{"formula": "CaCo2Si2", "sg": "I4/mmm, no. 139", "case": "(100) single crystal, transport along [010], fully diffuse surface scattering (p = 0)", "xc": "r²SCAN + a Boltzmann size-effect model", "remark": "not checked against measurements; its bulk resistivity comes from a calculation that missed its lab check", "ρ_film (5 nm, 295 K) [μΩ·cm]": 32.1, "ρ_film (10 nm, 295 K) [μΩ·cm]": 23.4, "ρ_film (20 nm, 295 K) [μΩ·cm]": 18.6}
{"formula": "the reaction CF3CCHC(CF3)O* → CF3CCHC(CF2)O* + F* on Al-terminated θ-CuAl2(001)", "xc": "RPBE//rev-vdW-DF2", "remark": "the surface itself rearranges", "activation energy from the adsorbed reactant [eV]": 0.37}